Within ωB97X-D3(BJ), gaseous HfF3(NH2) (name: amidotrifluorohafnium) is found to have a q_Hirshfeld(Hf) of 0.98 e, a Hirshfeld charge on each F atom of -0.28 e and a net Hirshfeld charge on the amido (NH2) group of -0.14 e.
(dimethylamino)trimethylsilane adsorbed on m-HfO2(-111) with surface hydroxyls present as bridging OH (2.3 nm⁻²) and terminal OH (2.3 nm⁻²) (A = 1.31 nm² per cell) was studied in transition-state theory on HSE06-D3(BJ)//r²SCAN+rVV10 (remark: not checked against measurements), where its Arrhenius E_des for intact molecular desorption at 250 °C equals 1.18 eV, its log10 of the rate coefficient for molecular desorption in s⁻¹ at 150 °C equals 5.8, its log10 of the rate coefficient for molecular desorption in s⁻¹ at 250 °C equals 8.5, its log10 of the rate coefficient for molecular desorption in s⁻¹ at 350 °C equals 10.3 and its log10 of the rate coefficient for molecular desorption in s⁻¹ at 450 °C equals 11.6.
Within r²SCAN-D4/SMD//B3LYP-D4, the aqueous cleavage of the Ga-N bond of [Ga(OH)3-NH2]⁻ (a cluster model of GaN in an alkali) by HCl (3 further explicit waters, etchant at 1 mol/L, its parts already together, a path on which the metal first binds the new group) (remark: this method missed its lab check; the change with temperature is unreliable; the metal has fewer neighbors than in many solids, so may react far more easily than its film; the metal may hold too few waters; ωB97M-V's barriers on metals are below measured ones) is found to have a decadic logarithm of the Eyring–Polanyi rate per bond in s⁻¹ at 80 °C with the pre-formed etchant complex at 1 mol dm⁻³ of 8.2.
Within HSE06 on r²SCAN geometries, a Ga atom (bonded to 4 O; 2.80 Å from the defect) at interstitial H (charge -1; as a hydroxyl; nearest metals Ga at 2.3 Å, Zn at 2.5 Å, Ga at 2.8 Å, Zn at 2.8 Å and Ga at 2.9 Å) in amorphous oxide with a metal composition of In:Ga:Zn = 1:3:2 (remark: such values missed their lab check; a learned potential made the glass; metals trap two of the electrons, and in HSE06 such forms are almost never as stable as charge +1; the sign means little, as η is near 1) is found to have a gallium-71 quadrupolar coupling C_Q of 23.2 MHz.
Within ωB97M-V//ωB97X-D3(BJ), the gas-phase dissociation InMe(OSiMe3)⁻ → In(OSiMe3)⁻ + CH3 (remark: not checked against measurements) is found to have a D(0 K) of 2.29 eV.
Within rev-vdW-DF2, the reaction Mo(N(CH3)2)4* → Mo(CH3NCH2)(N(CH3)2)3* + H* on Mo(110) is found to have a TS C···H distance (bond cleavage) of 1.51 Å, a magnitude of the TS imaginary frequency with the slab atoms held fixed of 1071 cm^-1, a net Bader charge of the adsorbate at the transition state of -0.82 e and a zero-point energy correction to the forward activation energy of -0.15 eV.
A Zn atom (bonded to 5 O; 3.00 Å from the defect) at interstitial H (charge -1; as H on metal; nearest metals Zn at 1.6 Å, In at 2.0 Å, Zn at 3.0 Å, Ga at 3.1 Å and Zn at 3.2 Å) in amorphous In-Ga-Zn oxide (In:Ga:Zn = 5:1:6) was studied in LAK on r²SCAN geometries (remark: such values missed their lab check; a learned potential made the glass; usually not the lowest form at this charge), where its electric quadrupole interaction constant C_Q(⁶⁷Zn) equals -12.9 MHz.
a parallel bilayer of MoSe2 in AbA BcB stacking (at +2% biaxial strain, sites lettered from the bottom, anions in capitals) was studied in HSE06 on r²SCAN+rVV10 geometries (remark: not checked against measurements), where its VB splitting at K (top two bands) equals 58 meV and its mean on-site electrostatic potential of the top layer with respect to that of the bottom layer equals -51.8 mV.
A Zn atom (bonded to 3 O at 2.04 to 2.18 Å and 1 Ga at 2.41 Å; 3.4 Å from the defect's centre; 1.8 Å into the amorphous InGaZnO4 from the interface) at C on O's site with added H (charge +3; 0.3 Å into the amorphous InGaZnO4 from the interface) in a stack of amorphous Al2O3 on amorphous InGaZnO4 was studied in HSE06 ΔSCF (remark: atoms' shifts narrowly missed their lab check; one small model of the interface; includes a wider rearrangement of the stack; atoms move off their sites; a lower structure may be missing), where its Zn 2p binding energy shift relative to the average inside the defect-free amorphous InGaZnO4 equals 0.63 eV.
Within r²SCAN, Cl_i defect in amorphous In-Ga-Zn oxide, cation ratio In:Ga:Zn = 4:2:3 (at a site where it rests at charge -1 as a chloride ion, with Cl bonded to Zn at 2.61 Å, In at 2.61 Å, In at 2.87 Å, In at 2.90 Å, Fermi level at the conduction band minimum, against ½Cl2) (remark: a learned potential made the glass; not checked against measurements; one site in one model) is found to have a formation energy in charge state -1 of -0.54 eV.
Within PBE0-D3(BJ)//ωB97X-D3(BJ), the gas-phase reaction e + FeCl3 → FeCl2 + Cl⁺ + 2e (remark: not checked against measurements) is found to have a reaction threshold energy from thermochemistry at 0 K of 15.36 eV.
the gas-phase dissociative electron attachment e⁻ + triaz → CH3CHNNNCH(CH3)2⁻ + CH3 (parent molecule: the neutral radical of the 1,3-diisopropyltriazenido ligand) was studied in r²SCAN-D4//ωB97X-D3(BJ) (remark: not checked against measurements), where its reaction threshold energy from thermochemistry at 0 K equals 0.91 eV.
the vapor-phase conversion of Ru(CO)4 into RuH(OH)(CO)4 via H2O oxidative addition was studied in transition-state theory with Eckart tunneling on PBE0-D3(BJ)//ωB97X-D3(BJ) (remark: the same calculation in ωB97M-V missed its lab check on rates; may be far slower at low pressure), where its log10 k_HPL at 100 °C (k in cm³/molecule/s) equals -25.1, its log10 k_HPL at 200 °C (k in cm³/molecule/s) equals -22.7, its log10 k_HPL at 300 °C (k in cm³/molecule/s) equals -21.0 and its log10 k_HPL at 400 °C (k in cm³/molecule/s) equals -19.8.
Within ωB97M-V/SMD//B3LYP-D4, the aqueous cleavage of the Si-O bond of Si(OSiH3)(OH)2-OSiH3 (a cluster model of SiO2) by HF with H3PO4 (3 further explicit waters, etchant at 1 mol/L, its parts already together, associative path) (remark: this method missed its lab check) is found to have a ΔG‡ component at 25 °C from the electronic energy in vacuum of -54.3 kJ mol⁻¹, a continuum solvation contribution to ΔG‡ at 25 °C of 37.9 kJ mol⁻¹, a zero-point energy contribution to the Gibbs free energy of activation at 25 °C of 13.0 kJ mol⁻¹, a thermal enthalpy part of the Gibbs energy barrier at 25 °C of -4.1 kJ mol⁻¹ and an entropic component of the activation free energy (−TΔS, 25 °C) of 68.1 kJ mol⁻¹.
Within transition-state theory on RPBE//r²SCAN+rVV10, the reaction P(SiH3)3(g) + Cl* → P(SiH3)2* + SiH3Cl(g) (exchange with a surface group; the two bonds swap partners) at a surface Ge atom next to Si on Cl-passivated Si(001)-(2×1) (A = 2.36 nm² per surface cell) (remark: not checked against measurements) is found to have a log10(rate/s⁻¹) per free site from the gas at 1 Torr, 400 °C of -21.5, a log10(rate/s⁻¹) per free site from the gas at 1 Torr, 600 °C of -16.8, a log10(rate/s⁻¹) per free site from the gas at 1 Torr, 800 °C of -13.9 and a log10(rate/s⁻¹) per free site from the gas at 1 Torr, 1000 °C of -11.8.
Within ωB97M-V//ωB97X-D3(BJ), the gas-phase formation of W(CH3O)Cl5 and HCl from WCl6 and CH3OH by protonolysis (remark: this method missed its lab check on transition metals' reaction enthalpies) is found to have a molar reaction enthalpy Δ_rH at T = 298 K of -68.1 kJ mol⁻¹, a reaction Gibbs free energy (T = 100 °C, p = 1 bar) of -68.4 kJ mol⁻¹, a reaction Gibbs free energy (T = 200 °C, p = 1 bar) of -68.5 kJ mol⁻¹, a reaction Gibbs free energy (T = 300 °C, p = 1 bar) of -68.7 kJ mol⁻¹ and a reaction Gibbs free energy (T = 400 °C, p = 1 bar) of -69.1 kJ mol⁻¹.
H2S adsorbed on fluorinated α-Al2O3(0001) with 5.1 terminal F and 5.1 bridging F per nm² (molecular adsorption, coverage 0.73 nm⁻²) was studied in r²SCAN+rVV10, where its surface deformation energy equals 0.72 eV, its ΔE_def of the adsorbate equals 0.00 eV, its adsorbate-surface interaction energy relative to the deformed fragments equals -1.41 eV, its dispersion component of the adsorption energy from the nonlocal correlation functional equals -0.18 eV, its adsorption ΔZPE equals 0.10 eV and its harmonic wavenumber of the highest-frequency adsorbate mode equals 2686 cm^-1.
Off-center N on Pd's site in Pd2Al3 in P-3m1 was studied in PBEsol + defect scattering theory (remark: not checked against measurements), where its isotropic average of the dilute-limit defect resistivity per at.% equals 26.4 μΩ cm per at.%.
Within rev-vdW-DF2, the surface reaction SiClF3(ads) → SiClF2(ads) + F(ads) on C49-TiSi2(021) with Si termination (lattice parameters a < c < b) (remark: DFT didn't follow the whole path) is found to have a TS F···Si distance (bond cleavage) of 1.71 Å, a magnitude of the TS imaginary frequency with the slab atoms held fixed of 49 cm^-1, a net Bader charge of the adsorbate at the transition state of -0.40 e and a zero-point energy correction to the forward activation energy of -0.04 eV.
Within r²SCAN, Ce-doped antipolar orthorhombic Pbca HfO2 with 6.25% of the cation sites occupied by Ce (polar-phase (001) in-plane lattice, ε_∥ = 0%, this phase in its lowest-energy epitaxial orientation, single quasirandom Hf30Ce2O64 supercell) (remark: not checked against measurements) is found to have a shortest pseudocubic lattice parameter of 5.040 Å, an intermediate edge length of the pseudocubic cell of 5.058 Å and a length of the longest pseudocubic cell edge of 5.268 Å.
Hf0.5Zr0.5O2:(Ga,F) in the polar Pca2₁ phase, 6.25% cation-site Ga and 3.12% anion-site F (fully relaxed (zero stress), one Hf15Zr15Ga2O62F2 SQS realization, single ferroelectric domain, Voigt axes 1 ∥ long lattice vector and 3 ∥ P counted from fluorite) was studied in r²SCAN+rVV10 (remark: not checked against measurements), where its piezoelectric coefficient e33 equals -1.58 C/m², its piezoelectric coefficient e31 equals -2.11 C/m², its piezoelectric coefficient e32 equals -1.71 C/m², its piezoelectric coefficient e15 equals -0.45 C/m² and its piezoelectric coefficient e24 equals 0.72 C/m².
Within r²SCAN, O vacancy with added N near the amorphous HfO2/amorphous InGa3Zn2O8 interface (in the amorphous InGa3Zn2O8, 2.5 Å away from interface 1) (remark: one site in one model; includes a wider rearrangement of the stack; not checked against measurements) is found to have an E_bind of N (isolated-atom reference, positive = stable against loss of the atom), same charge +1 with and without the atom of 3.60 eV and an E_bind of N (isolated-atom reference, positive = stable against loss of the atom), same charge 0 with and without the atom of 3.83 eV.
the gas-phase reaction ZnH(SiH3) → ZnH + SiH3 was studied in CCSD(T)//PBE0-D3(BJ), where its BDE at 298 K equals 294.5 kJ mol⁻¹.
Within rev-vdW-DF2, the fragmentation of adsorbed CH2NH into CH2 and NH adspecies on Si-terminated Mo3Si(110) (remark: not checked against measurements) is found to have a reaction energy for separately adsorbed reactants and products of -0.20 eV.
Ca4Ni4Ge3 in #63 (r²SCAN geometry, a < b < c setting) was studied in r²SCAN + SOC + Boltzmann transport with a constant mean free path (remark: the same calculation in r2SCAN missed its lab check; so anisotropic that a polycrystal's value can lie far from the mean), where its low-field ordinary Hall constant at 295 K for a field applied along the a direction (positive if hole-like) equals -26.7 ×10⁻¹⁰ m³/C, its ordinary R_H at 295 K (H ∥ b, low-field limit, negative if electron-like) equals 0.918 ×10⁻¹⁰ m³/C, its ordinary Hall resistivity per unit field ρ_H/B at 295 K for weak B along c (negative for electron-like conduction) equals 7.42 ×10⁻¹⁰ m³/C and its direction-averaged initial slope dρ_H/dB of the ordinary Hall resistivity at 295 K (negative if electron-like) equals -6.11 ×10⁻¹⁰ m³/C.
the gas-phase reaction e + GeOF → GeF + O⁺ + 2e was studied in CCSD(T)//ωB97X-D3(BJ) (remark: not checked against measurements), where its reaction threshold energy from thermochemistry at 0 K equals 17.54 eV.
Within GGA-PBEsol, Ni3Sn in #194 (cell and coordinates from the r²SCAN meta-GGA) is found to have a ballistic-limit conductance per cross-sectional area, current crossing the (0001) plane of 0.841 ×10¹⁵ S/m², a ballistic-limit conductance per cross-sectional area, current crossing the (10-10) plane of 0.438 ×10¹⁵ S/m², a ballistic-limit conductance per cross-sectional area, current crossing the (11-20) plane of 0.457 ×10¹⁵ S/m² and a ballistic-limit conductance per cross-sectional area, current crossing the (10-11) plane of 0.678 ×10¹⁵ S/m².
the gas-phase silylation TS for SiHCl3 + SiH4 → SiH3SiCl3 + H2 (on the S = 0 spin surface) was studied in ωB97X-D3(BJ), where its incipient H–H bond length equals 1.16 Å and its Mayer bond index of the incipient H–H bond equals 0.26.
One He atom in amorphous-phase HfSiO4 was studied in transition-state theory on r²SCAN+rVV10 (remark: not checked against measurements; a learned potential made the glass; uncertain by an order of magnitude or more; a real film may be far more permeable), where its log10 permeability in mol/(m s Pa) at 25 °C (dilute-gas limit, median of 5 cells) equals -21.7, its log10 permeability in mol/(m s Pa) at 200 °C (dilute-gas limit, median of 5 cells) equals -18.6, its log10 permeability in mol/(m s Pa) at 400 °C (dilute-gas limit, median of 5 cells) equals -17.0 and its log10 permeability in mol/(m s Pa) at 900 °C (dilute-gas limit, median of 5 cells) equals -15.3.
The etch step (*O)2SiF(OH) + HCl(g) → (*O)2SiClF + H2O(g) (HCl replacing OH) on amorphous SiO2 (4.1 OH/nm²) (initial Si site coordination: 1 F at 1.59 Å + 3 O at 1.59/1.61/1.63 Å, A_cell = 1.45 nm²) was studied in HSE06-D3(BJ)//r²SCAN+rVV10 (remark: not checked against measurements; one patch of a glass that a learned potential made; one site of one small amorphous model; the reference surface relaxed to a lower form; the surface is metastable, as it has a lower form), where its binding energy of the reactant on the surface before reaction (negative if bound) equals -0.35 eV, its ΔE_rxn (separated reactants → separated products) equals 0.29 eV, its energy of the adsorbed product state with respect to the separated reactants equals -0.22 eV and its desorption energy (E_des) of the gas-phase product equals 0.51 eV.
Within r²SCAN, a Ga atom (bonded to 4 O; to 5 O without the defect; 3.30 Å from the defect) at interstitial H (charge -1; as a hydroxyl; nearest metals Ga at 2.5 Å, In at 2.7 Å, Ga at 2.8 Å, In at 3.1 Å and Ga at 3.3 Å) in amorphous indium gallium oxide with an atomic In:Ga ratio of 1:1 (remark: such values missed their lab check; a learned potential made the glass; it may ionize in a larger cell; metals trap two of the electrons, and in HSE06 such forms are almost never as stable as charge +1; includes a lasting rearrangement of the glass) is found to have a gallium-71 quadrupolar coupling C_Q of -15.8 MHz and an EFG asymmetry parameter η of 0.48.
Within LAK on r²SCAN geometries, an In atom (bonded to 6 O; 3.42 Å from the defect) at an O vacancy holding two H (charge 0; as two H on metals; the missing O was bonded to 2 In and 1 Zn; nearest metals In at 2.0 Å, In at 2.4 Å, Zn at 3.2 Å, Ga at 3.3 Å and Ga at 3.6 Å) in InGaZnO4 with an amorphous structure (remark: such values missed their lab check, which had only other elements; a learned potential made the glass; the sign means little, as η is near 1) is found to have a C_Q (e²qQ/h) of ¹¹⁵In of -249 MHz.